At the HSE06 on r2SCAN geometries level, an O atom (bonded to 3 In and 1 Zn; 2.65 Å from the defect) at an O vacancy holding one H (charge +1; as H on metal; the missing O was bonded to 3 In and 1 Zn; nearest metals In at 1.8 Å, In at 2.5 Å, In at 2.8 Å, In at 2.9 Å and Zn at 3.0 Å) in a-InGaZnO4 (low density, 5.53 g/cc) (remark: such values missed their lab check; a learned potential made the glass; the sign means little, as η is near 1) shows a NQCC C_Q for ¹⁷O of -3.24 MHz.
At the DFT (r2SCAN) level, an O atom (bonded to 2 In and 1 Ga; 2.73 Å from the defect) at interstitial H (charge -1; as H on metal; nearest metals Ga at 1.5 Å, Ga at 2.1 Å, In at 2.8 Å, Ga at 2.8 Å and In at 2.9 Å) in amorphous In-Ga-O with In:Ga = 1:2 (remark: such values missed their lab check; a learned potential made the glass; usually not the lowest form at this charge) shows a NQCC C_Q for ¹⁷O of 4.39 MHz and an EFG asymmetry parameter η of 0.37.
According to r2SCAN with semicore states, an O atom (bonded to 3 Ga at 1.82 to 1.97 Å) in amorphous Ga-Zn-O with Ga:Zn = 5:1 (defect-free quenched configuration #2) (remark: such values missed their lab check; a learned potential made the glass) has a NQCC C_Q for ¹⁷O of 4.90 MHz.
According to r2SCAN with semicore states, an O atom (bonded to 2 In, 1 Ga and 1 Zn at 1.89 to 2.37 Å) in a-InGaZnO (In:Ga:Zn = 1:1:4) (defect-free quenched configuration #3) (remark: such values missed their lab check; a learned potential made the glass) has a NQCC C_Q for ¹⁷O of -1.61 MHz.
According to LAK on r2SCAN geometries, an O atom (bonded to 2 In, 1 Ga and 1 Zn at 1.90 to 2.27 Å) in a-InGaZnO (In:Ga:Zn = 10:1:1) (defect-free quenched configuration #3) (remark: such values missed their lab check; a learned potential made the glass) has a NQCC C_Q for ¹⁷O of -2.92 MHz.